Computed values

[PBE0-D3(BJ)] gas-phase reaction [InI]2 → 2 InI: 298 K dissociation enthalpy = 85.4 kJ/mol, ΔrS(298 K, 1 bar) = 131 J/(mol K)